Simulation summary

compound & space group & system & functional & remark & result \\
\hline
O vacancy near the interface of amorphous SiO$_2$ on monolayer MoS$_2$ & - & 2.5 Å into the amorphous SiO2 from interface 1, total charge 0, reaction: Si-Si + H2O → Si-OH + H-Si & r2SCAN+rVV10 & one path at one site in one model; the reactants have a lower arrangement; not checked against measurements & forward barrier 1.03 eV; reaction energy (final less initial state) -2.32 eV \\
freestanding (100)-oriented monoclinic HfO$_2$ (P21/c) thin film with a thickness of 6 cation layers & - & 1 HF(ads) per side per cell, cell area 27 Å² & LDA on r2SCAN+rVV10 geometries & not checked against measurements; sensitive to the arrangement of H & magnitude of the difference between its faces' vacuum levels 0.00 eV \\
the aqueous reaction H11N7Si4 (SMILES N[Si]12N[SiH]3N[SiH](N[SiH](N3)N1)N2) + H2O → H13N7OSi4 (SMILES N[SiH]1N[SiH]2N[SiH](N1)N[Si](N)(O)N2) & - & undissociated molecules at 1 mol/L in pure water, no explicit solvent & PBE0-D3(BJ)/SMD//B3LYP-D4 & checked against only a few measurements & Gibbs energy of reaction at 25 °C -84.1 kJ/mol \\
Ni$_5$Al$_3$ & Cmmm & aluminum interstitial, axes labelled so that a is shorter than b & RPBE & not checked against measurements; its lowest form is Al on Ni's site plus Ni interstitial & effective formation energy (stoichiometric crystal at 300 °C) 3.60 eV; binding energy (positive if they attract) (Al on Ni's site and Ni interstitial) 0.16 eV \\
fourth transition state in the aqueous cleavage of the Si-N bond of Si(NH2)3-N(SiH3)2 (a cluster model of silicon nitride) by water (helped by H3PO4) & - & 3 further explicit waters, etchant at 1 mol/L, associative path; at this point: Si-O forms and H transfer & ωB97M-V/SMD//B3LYP-D4 & - & Si-N Wiberg bond order (bond to the leaving group) 0.75; intrinsic atomic orbital charge on the central Si 1.75 e; intrinsic atomic orbital charge on the leaving N -1.33 e; Si-O Wiberg bond order (forming bond) 0.04 \\
silver & - & substitutional zirconium & RPBE & the same calculation in PBEsol missed its lab check & isotropic principal value of the elastic dipole (positive if it expands the crystal) 1.5 eV \\
gaseous Mo(NtBu)2(OH)2 & - & name: bis(tert-butylimido)dihydroxomolybdenum & ωB97M-V//ωB97X-D3(BJ) & - & change in the cation's energy on relaxing from the neutral's geometry -0.84 eV \\
gas-phase reaction [Y(NHtBu)3]2 → 2 Y(NHtBu)3 & - & - & a collision-limit estimate on PBE0-D3(BJ) & not checked against measurements & log10 of an upper bound on the high-pressure rate constant in s⁻¹ (200 °C) -8.3; log10 of an upper bound on the high-pressure rate constant in s⁻¹ (300 °C) -3.4; log10 of an upper bound on the high-pressure rate constant in s⁻¹ (400 °C) 0.1 \\